At the r2SCAN level, hafnium replacing titanium in A15 Ti₃Ir (1 in 24) shows a density of states within about 0.4 eV of the Fermi energy of 1.222 states/eV per atom. At the PBEsol level, Cr substituting for Au in Nb3Au2 [I4/mmm] (1 in 10) shows a density of states within about 0.4 eV of the Fermi energy of 0.725 states/eV per atom, a DOS spin polarization near E_F of -1.41 %, a net magnetic moment of the simulation cell (spin only) of 3.273 μ_B and a maximum spin magnetic moment on a single atom of 2.980 μ_B. According to PBEsol, K₂PdTe₂ [Cmc2₁] has a formation energy from the elements of -0.77 eV per atom. At the LDA level, the (101̄0) face of V₃Mo₃Sb₂ [R32] (6.1 Å film) shows a workfunction of 4.44 eV.